First-principles data

| Compound | Space group | System | Functional | Remark | Result |
|---|---|---|---|---|---|
| quartz-type GeO2 | - | substitutional Au on the Ge site | DD-RSH-CAM | not converged with the cell's size; spin-orbit coupling matters here, and is left out; less sure for a partly filled d or f shell; the carriers may be the host's own; a charge may not be stable; the host's gap may be too wide | (+4/+3) transition level above the valence band 1.60 eV; (+4/+3) transition level below the conduction band 6.78 eV |
| bixbyite In2O3 | - | substitutional Ru on the In site, at the In site with 6 O neighbors (average distance 2.18 Å), spin moment 3 μB in the +2 charge state and 2 μB in the +1 charge state | DD-r²SCAN | - | (+2/+1) double donor level above the valence band 1.79 eV; (+2/+1) double donor level below the conduction band 1.73 eV |
| alpha-quartz SiO2 | - | substitutional S on the O site adjacent to substitutional Ge on the Si site, minimum-energy configuration at every charge state | hybrid DFT (HSE06) | not checked against measurements | (+1/0) donor level above the valence band 1.28 eV; dε(+1/0)/dP, referenced to the VBM 70 meV/GPa; shift per unit pressure of the (+1/0) trap depth measured from the conduction band edge, EC − ET 35 meV/GPa |
| cubic BN | F-43m | interstitial H, total magnetic moment 1 μB for q = 0 and 0 μB for q = -1, metastable configuration at q = 0 | hybrid DFT (HSE06) | - | acceptor ionization energy (0/-1) 3.77 eV; (0/-1) acceptor level below the conduction band 2.02 eV |
| CuAu-I Ga0.5Al0.5As | - | interstitial Fe, alloy with an ordered atomic arrangement | hybrid DFT (HSE06) | a lower state may be missing; less sure for a partly filled d or f shell; this method missed its lab check | (+1/0) donor level above the valence band 1.64 eV; donor ionization energy (+1/0) 0.20 eV |
| interstitially incorporated Ag in amorphous GeSe | - | ground-state site in each structural model, averaged over models | PBEsol on r²SCAN geometries | not checked against measurements; a learned potential made the glass; a charge between them is left out, as it didn't stay on the guest | (+1/-1) transition level above the valence band 0.31 eV |
| Se on W's site in free-standing monolayer WSe2 (2H) under 4% biaxial tension | - | - | hybrid DFT (HSE06) | a charge is only barely stable; such values missed their lab check | (+1/0) donor level above the valence band 0.10 eV; donor ionization energy (+1/0) 1.38 eV; ε(+1/0) vs. vacuum -5.49 eV |
| monoclinic ordered Sc0.125Al0.875N | Cm | substitutional Re on the Al site, chemically ordered alloy, 2a site, 4 N neighbors, mean bond length 1.91 Å | DD-RSH-CAM | spin-orbit coupling matters here, and is left out; less sure for a partly filled d or f shell; the carriers may be the host's own; a charge may not be stable | (+4/+3) transition level above the valence band 0.56 eV; (+4/+3) transition level below the conduction band 5.44 eV |
| an adatom of K on free-standing monolayer 1T-HfSe2 | - | - | dielectric-dependent range-separated hybrid r²SCAN | a shallow level, mostly set by the cell's size; depends on the cell's size; such values missed their lab check | (+1/0) donor level above the valence band 1.50 eV; donor ionization energy (+1/0) 0.56 eV; ε(+1/0) vs. vacuum -4.99 eV |
| 4H-SiC | - | substitutional P on the C site adjacent to substitutional Be on the Si site, minimum-energy configuration at every charge state | DD-r²SCAN | not checked against measurements | acceptor ionization energy (0/-1) 0.90 eV; dε(0/-1)/dP, referenced to the VBM 9 meV/GPa; shift per unit pressure of the (0/-1) trap depth measured from the conduction band edge, EC − ET -6 meV/GPa |
| cubic Y2O3 | - | O self-interstitial, total magnetic moment 0 μB for q = 0 and 1 μB for q = -1, metastable configuration at q = 0 | DD-r²SCAN | one charge is never the lowest (negative U) | acceptor ionization energy (0/-1) 2.87 eV; (0/-1) acceptor level below the conduction band 3.95 eV |
| interstitial Rh atom in amorphous hydrogenated silicon carbonitride, a-SiCN:H, containing 21 at.% H | - | ground-state site in each structural model, averaged over models | DD-PBE0 on r²SCAN geometries | not checked against measurements; the glass is a bond-switching model; the guest binds to a flaw of the glass in some cells | (+3/+1) transition level above the valence band 0.97 eV; (+1/-1) transition level above the valence band 1.66 eV |
| tetragonal Zn2SnO4 | P4122 | interstitial N | r²SCAN with HSE06 band edges | a lower state may be missing; an unsure finite-size correction; the host's gap may be too narrow | (+3/+2) triple donor level above the valence band 0.93 eV; (+3/+2) triple donor level below the conduction band 2.34 eV |
| Mg3CdTe4 | P-43m | As on Cd's site, an ordered alloy | DD-RSH-CAM | spin-orbit coupling matters here, and is left out; a charge may not be stable | (-1/-2) double acceptor level above the valence band 3.14 eV; (-1/-2) double acceptor level below the conduction band 0.22 eV; (-2/-3) triple acceptor level above the valence band 3.33 eV; (-2/-3) triple acceptor level below the conduction band 0.02 eV |
| wurtzite BeO | - | substitutional Li on the Be site adjacent to substitutional F on the O site, minimum-energy configuration at every charge state | HSEsol | the pair may not be bound; not checked against measurements | (0/-2) transition level above the valence band 8.63 eV; dε(0/-2)/dP, referenced to the VBM 29 meV/GPa; shift per unit pressure of the (0/-2) trap depth measured from the conduction band edge, EC − ET 21 meV/GPa |
| interstitially incorporated Ni in amorphous MgAl2O4 | - | ground-state site in each structural model, averaged over models | PBEsol on r²SCAN geometries | not checked against measurements; a learned potential made the glass; charge or spin leaves the guest in some cells; inside a band | (+3/+2) triple donor level above the valence band -0.57 eV |
| Al2SbAs | P-4m2 | B on Sb's site, an ordered alloy | hybrid DFT (HSE06) | not converged with the cell's size; spin-orbit coupling matters here, and is left out; may be too deep | acceptor ionization energy (0/-1) 0.00 eV; (0/-1) acceptor level below the conduction band 1.34 eV; (-1/-2) double acceptor level above the valence band 0.52 eV; (-1/-2) double acceptor level below the conduction band 0.82 eV |
| β-Si3N4 | - | interstitial O adjacent to substitutional P on the Si site, spin magnetic moments of 1 and 0 μB in charge states 0 and -1, respectively | HISS | it has rearranged away from the named sites; this method missed its lab check | acceptor ionization energy (0/-1) 2.19 eV; (0/-1) acceptor level below the conduction band 4.44 eV |
| ZrSiO4 | I41/amd | Pt on Si's site | r²SCAN with HSE06 band edges | spin-orbit coupling matters here, and is left out; less sure for a partly filled d or f shell; an unsure finite-size correction; a charge may not be stable; the host's gap may be too narrow | (-3/-4) transition level above the valence band 4.85 eV; (-3/-4) transition level below the conduction band 1.60 eV |
| diamond-cubic Ge | Fd-3m | B on Ge's site next to S on Ge's site, in its lowest form at each charge | DD-r²SCAN | - | (+1/0) donor level above the valence band 0.33 eV; dε(+1/0)/dP, referenced to the VBM -29 meV/GPa; shift per unit pressure of the (+1/0) trap depth measured from the conduction band edge, EC − ET 77 meV/GPa |
| α-As2Se3 | - | substitutional Pb on the As site, site 4e (3 × Se, mean bond length 2.43 Å) | r²SCAN+rVV10 with HSE06 band edges | spin-orbit coupling matters here, and is left out; this method missed its lab check | (+1/-1) transition level above the valence band 0.45 eV; (+1/-1) transition level below the conduction band 1.55 eV |
| zinc-blende ZnSe | F-43m | Li on Zn's site next to N on Se's site, in its lowest form at each charge | hybrid DFT (HSE06) | the pair may not be bound; not checked against measurements | (-1/-2) double acceptor level above the valence band 1.04 eV; dε(-1/-2)/dP, referenced to the VBM -41 meV/GPa; shift per unit pressure of the (-1/-2) trap depth measured from the conduction band edge, EC − ET 113 meV/GPa |
| rutile TiO2 | P42/mnm | Au on Ti's site, net spin 1 μB at charge 0 and 0 μB at charge -1, in a metastable form at charge 0 and -1 | DD-r²SCAN | one charge is never the lowest (negative U); depends on the cell's size; a lower state was found | acceptor ionization energy (0/-1) 1.54 eV; (0/-1) acceptor level below the conduction band 1.93 eV |
| rhombohedral YOF | R-3m | substitutional Se on the O site | G0W0@r²SCAN + r²SCAN relaxation energies | an unsure finite-size correction; the host's gap may be too narrow; a doubtful quasiparticle; not converged with the cell's size; not checked against measurements | (+4/+2) transition level above the valence band 1.88 eV |
| interstitially incorporated Zr in amorphous HfO2 | - | ground-state site in each structural model, averaged over models | r²SCAN+rVV10 on r²SCAN geometries | not checked against measurements; a learned potential made the glass; charge or spin leaves the guest in some cells | (+4/+3) transition level above the valence band 3.18 eV; (+1/0) donor level above the valence band 3.86 eV |
| an extra Rh atom in amorphous SiOₓ with x = 1.5 | - | mean over cells' lowest sites | DD-PBE0 on r²SCAN geometries | not checked against measurements; the glass is a bond-switching model | (+1/0) donor level above the valence band 2.95 eV; acceptor ionization energy (0/-1) 3.08 eV |
| cubic CaF2 | - | substitutional Au on the Ca site | r²SCAN with HSE06 band edges | spin-orbit coupling matters here, and is left out; less sure for a partly filled d or f shell; a charge may not be stable; an unsure finite-size correction; the carriers may be the host's own; the host's gap may be too narrow; this method missed its lab check | (+3/+2) triple donor level above the valence band 0.15 eV; (+3/+2) triple donor level below the conduction band 9.30 eV |
| cubic Sc2O3 | - | Sc-site vacancy, at the Sc site with 6 O neighbors (average distance 2.12 Å), spin moment 0 μB in the +1 charge state and 1 μB in the 0 charge state | HISS | the spin is unsure; may be a broken-symmetry spin state; this method missed its lab check | (+1/0) donor level above the valence band 1.49 eV; donor ionization energy (+1/0) 5.16 eV |
| 2H-MoSe2 | P63/mmc | Er on Mo's site | G0W0@r²SCAN + r²SCAN+rVV10 relaxation energies | a charge may not be stable; not converged with the cell's size; not checked against measurements; 4f levels left out | (-2/-3) triple acceptor level above the valence band 1.30 eV |
| GaAl7N8 | Cm | Ir on Ga's site, an ordered alloy | hybrid DFT (HSE06) | spin-orbit coupling matters here, and is left out; less sure for a partly filled d or f shell; a charge may not be stable; the host's gap may be too narrow | (-2/-3) triple acceptor level above the valence band 5.00 eV; (-2/-3) triple acceptor level below the conduction band 0.23 eV |
| isolated Ti adatom on 2% biaxially compressed free-standing monolayer 2H-MoS2 | - | - | r²SCAN+rVV10 | the same atoms are lower as another defect; such values missed their lab check | (+1/0) donor level above the valence band 1.18 eV; donor ionization energy (+1/0) 0.84 eV; ε(+1/0) vs. vacuum -4.92 eV; acceptor ionization energy (0/-1) 2.08 eV; (0/-1) acceptor level below the conduction band -0.05 eV; ε(0/-1) vs. vacuum -4.02 eV |
| orthorhombic YF3 | Pnma | interstitial P | G0W0@r²SCAN + r²SCAN relaxation energies | a lower state may be missing; the carriers may be the host's own; a charge may not be stable; the host's gap may be too narrow; not converged with the cell's size; not checked against measurements | (-3/-4) transition level above the valence band 11.22 eV |